Simulation summary

| Crystal | Symmetry | Case | Functional | Remark | Result |
|---|---|---|---|---|---|
| PbFBr | P4/nmm | (100) surface, 6.2 Å film | HSE06@PBE | - | calculated band gap 3.5 eV |
| RbSn2AsBr2 | P-6m2 | Te at the Br position, 1-in-8 replacement | DFT-LDA | doubtful: the moment doesn't fit the electron count, so bands are partly filled on this k-mesh | calculated widest gap near the Fermi level 0.245 eV; calculated gap between filled and empty levels 0.000 eV |